Computed values

LaOP [Cmcm, #63] | DFT-r2SCAN | average atomic basin volume of lanthanum from Bader analysis 19.3 Å3 | average atomic basin volume of phosphorus from Bader analysis 24.6 Å3 | average atomic basin volume of oxygen from Bader analysis 13.1 Å3
Sr2CuAu3Sn4 [P-4m2] | DFT-r2SCAN | Sn 5p electron count per atom (filled states) 3.2 | occupied Sn 5p band center relative to the Fermi level -2.92 eV